Calculated properties

- (111) surface of SrF$_2$, reaction Sr* + 2 F* + Sn(acac)2(g) → Sr vacancy + SrF(acac)(g) + SnF(acac)(g) at a top Sr atom (originally bonded to 7 F), 1.29 nm² supercell: RPBE//r2SCAN+rVV10 (remark: r2SCAN+rVV10 missed its lab check on which materials etch) ΔE$_{rxn}$ per atom removed (overall reaction) 4.12 eV
- cobalt disilicide (CoSi$_2$) in Fm-3m, cubic, solute Pt atoms, rich conditions defined by equilibrium with the elemental solids or by vacancy formation energies falling to zero, other intermetallic or compound phases disregarded: optB86b-vdW on r2SCAN geometries (remark: not checked against measurements) Co-rich equilibrium activation enthalpy of interstitial diffusion, with its most stable site as the zero of energy 2.84 eV, Si-rich equilibrium activation enthalpy of interstitial diffusion, with its most stable site as the zero of energy 3.68 eV
- reaction AlCpI* → Al(Cp)* + I* on Al/Rh-terminated RhAl(110): rev-vdW-DF2 (remark: this method puts whole depositions too far uphill) reaction energy relative to isolated adsorbed species, without coadsorbate interactions -0.58 eV
- N vacancy with added H near the interface of pseudomorphic Al0.25Ga0.75N on GaN(0001), 1.6 Å into the GaN from its (0001) gallium-face interface with Al$_{0.25}$Ga$_{0.75}$N (interface 1): r2SCAN (remark: one site in one model; not checked against measurements) binding energy (positive if bound) relative to interstitial H 5.3 Å into the GaN (Fermi level at the CBM of GaN) 1.98 eV
- the gas-phase reaction SiH3Me + H2O → SiH3(OH) + CH4: CCSD(T)//PBE0-D3(BJ) (remark: not checked against measurements; the barrier from the reactants' complex may be much higher) enthalpy of activation, ΔH‡, at T = 298 K for a single step, with separated reactants as the zero of enthalpy 197.0 kJ/mol
- a-SiCN:H with 39 at.% H (modeled as Si$_{36}$N$_{22}$C$_{28}$H$_{54}$), one CH4 molecule, guest in the most stable position of one cell, its centre 2.17 Å from the nearest atom of the empty glass, nearest guest–host pair H–H at 2.11 Å: PBE0-D3(BJ) on r2SCAN+rVV10 geometries (remark: not checked against measurements; the glass is a bond-switching model) gas insertion energy E$_{ins}$ (w.r.t. the free gas, negative for binding) -0.23 eV
- transition state of the gas-phase reaction Al(CH3CH(CH3)O)(CH3)2 + Si(NH2)(OSiH3)3 → Al(CH3)2(NH2) + Si(OSiH3)3(OCH(CH3)2), singlet path, step 1 of 2; second reactant: a molecular model of an amino group on oxide; surface modeled: silicon oxynitride: ωB97X-D3(BJ) absolute frequency of the imaginary mode 86 cm^-1, q$_{Hirshfeld}$ (first reactant fragment) -0.11 e
- Al$_3$Zr$_4$ in P6/mmm, hexagonal, Vac$_\text{Zr}$, Wyckoff multiplicity 2, site symmetry 6mm: PBEsol + dilute-defect thermodynamics (remark: the same calculation in r2SCAN missed its lab check on diffusion in compounds) apparent defect formation energy at 300 °C, stoichiometric composition 2.25 eV, Arrhenius formation energy at 300 °C in Al-rich material (0.2 at.% excess Al) 1.65 eV, Arrhenius formation energy at 300 °C in Zr-rich material (0.2 at.% excess Zr) 2.86 eV
- amorphous HfO$_2$ film surface with an areal OH density of 6.7/nm², reaction O-H* + Ru(C6H6)(chd) → O-Ru(chd)(C6H6·H)* (Ru(C6H6)(chd) = (benzene)(1,3-cyclohexadiene)ruthenium), in-plane cell area 1.19 nm², pressure of the gas 10 Pa: transition-state theory on ωB97M-V//r2SCAN+rVV10 (remark: r2SCAN+rVV10 missed its lab check on sticking probabilities; a lower path may exist; one patch of a glass that a learned potential made; with estimated vibrations) log10 of the rate constant from the adsorbed state in s⁻¹ at 250 °C -12.0
- CO adsorbed on Ir(211) precovered with 3.7 O per nm², 1.09 nm² cell: r2SCAN+rVV10//rev-vdW-DF2 (remark: the same calculation in rev-vdW-DF2 missed its lab check on clean surfaces) adsorption energy E$_{ads}$ (negative = bound) -2.27 eV, shift in adsorption energy vs. the clean surface (positive if weaker) 0.44 eV
- As in place of one Ru atom in the top plane of the Al/Ru-terminated RuAl(110) surface: rev-vdW-DF2 (remark: this method missed its lab check on pure metals) ΔE$_{sub}$ (As from AsH$_3$(g) − 3/2 H$_2$(g), Ru to Ru(s)) -1.71 eV, segregation energy E$_{seg}$ with respect to the same type of site at a depth of 4.2 Å (negative if this site is favoured) -2.15 eV
- amorphous InGaZnO$_4$ with a low mass density of 5.24 g cm⁻³, O atom (bonded to 3 In; 3.37 Å from the defect) at interstitial H (charge -1; as a hydroxyl; nearest metals In at 2.5 Å, In at 2.7 Å, Zn at 2.8 Å, In at 2.8 Å and In at 3.1 Å): r2SCAN (remark: not checked against measurements; a learned potential made the glass; metals trap two of the electrons, and in HSE06 such forms are almost never as stable as charge +1; includes a lasting rearrangement of the glass; without the cell's charged background, about 0.2 eV higher per unit of positive charge; with the core hole its sign may differ) O 1s XPS binding energy shift (initial-state approximation) referenced to the mean of all O sites in the defect-free film -0.59 eV, change in the atom's initial-state O 1s binding energy on introducing the defect 0.15 eV
- AlH$_2$(CH$_3$)* → AlH$_2$* + CH$_3$* on Al-terminated Al$_3$Ti(110): r2SCAN+rVV10//rev-vdW-DF2 (remark: the same calculation in rev-vdW-DF2 missed its lab check; the top lies below the separated reactants or products) E$_a$ from the adsorbed reactant 0.57 eV, E$_{TS}$ relative to the gas-phase reactant -1.64 eV
- reaction AlH2(acac)* → AlH(acac)* + H* on Al-terminated θ-CuAl2(001), acac: acetylacetonate: optB88-vdW//rev-vdW-DF2 (remark: the same calculation in rev-vdW-DF2 missed its lab check; the surface itself rearranges) E$_a$ from the adsorbed reactant 0.85 eV
- gaseous SiFBr2I⁻, doublet, anion of: dibromofluoroiodosilane: ωB97X-D3(BJ) net Hirshfeld spin population at the F site 0.01, lowest Hirshfeld spin population on a single Br atom 0.07, highest Hirshfeld-partitioned spin population at a single Br center 0.20, net Hirshfeld spin population at the I site 0.30
- single gas-phase pair of neutral Se atoms, zero of energy at infinitely separated atoms, lowest electronic state obtained: scalar-relativistic r2SCAN (remark: not checked against measurements) interatomic potential at 2 Å -3.452 eV
- amorphous fluorinated silicon oxide (SiOF) with 7 at.% fluorine (simulation cell Si$_{36}$F$_8$O$_{68}$), reaction Si-F + H2 → Si-H + HF of one molecule with one Si-F bond, attack at a single representative 1.58 Å bond, on a four-coordinate Si with F at 1.58 Å and O at 1.60, 1.61 and 1.61 Å, departing F bound to 1 Si: r2SCAN+rVV10 (remark: barely checked against measurements; the glass is a bond-switching model; probably about 0.2 eV too low, to judge by coupled cluster on molecules) transition-state energy relative to the gas-phase molecule and pristine glass 2.57 eV, E$_a$ (from the molecule's lowest state next to the bond) 2.68 eV
- cubic gallium(III) arsenide, Fe$_\text{i}$, charge state 0, 2 unpaired spins, defect concentration 1e20 cm⁻³: PBEsol (partly with r2SCAN force constants) + T-matrix and Boltzmann transport (remark: the same calculation in r2SCAN missed its lab check; leaves out scattering by the defect's spin or reorientation) κ$_L$ (300 K, massless defect, IFC perturbation only) 23.8 W m⁻¹ K⁻¹
- NiSi2 in Fm-3m, Si vacancy: RPBE + dilute-defect thermodynamics (remark: the same calculation in r2SCAN missed its lab check on diffusion in compounds; which defect holds an off-stoichiometry is unsure) apparent defect formation energy at 300 °C, stoichiometric composition 0.66 eV, Arrhenius formation energy at 300 °C in Ni-rich material (0.2 at.% excess Ni) 0.35 eV, Arrhenius formation energy at 300 °C in Si-rich material (0.2 at.% excess Si) 1.01 eV
- gas-phase reaction AsI3 + NH3 → AsI2(NH2) + HI: r2SCAN-D4//PBE0-D3(BJ) (remark: not checked against measurements; the saddle lies below the separated products; the barrier from the reactants' complex may be much higher) enthalpy of activation, ΔH‡, at T = 298 K for a single step, with separated reactants as the zero of enthalpy 46.5 kJ/mol
- removal of NH$_3$ from gaseous HfCl$_4$(NH$_3$) to leave HfCl$_4$: CCSD(T)//ωB97X-D3(BJ) (remark: not checked against measurements) bond dissociation energy (BDE) at 0 K 0.98 eV
- symmetric tilt boundary on the (11-25) plane of hcp osmium, rotation axis [1-100]: r2SCAN (remark: this method missed its lab check) specific grain boundary energy 2.664 J m-2, V$_{xs}$/A 0.36 Å
- the reaction W(CH3)Br* → WBr* + CH3* on W(110): r2SCAN+rVV10//rev-vdW-DF2 (remark: the same calculation in rev-vdW-DF2 missed its lab check) E$_a$ from the adsorbed reactant 0.98 eV
- α-cristobalite SiO$_2$(101) slab terminated with chlorine at 4.9 atoms/nm², reaction Mo(CO)6 → Mo(CO)5* + CO, in-plane cell area 1.63 nm², pressure of the gas 10 Pa: transition-state theory on optB88-vdW//r2SCAN+rVV10 (remark: r2SCAN+rVV10 missed its lab check on sticking probabilities) log10 of net reaction events per site per second at 150 °C, disregarding competing reactions -9.9, log10 of net reaction events per site per second at 250 °C, disregarding competing reactions -7.8, log10 of net reaction events per site per second at 350 °C, disregarding competing reactions -6.4, log10 of net reaction events per site per second at 450 °C, disregarding competing reactions -5.3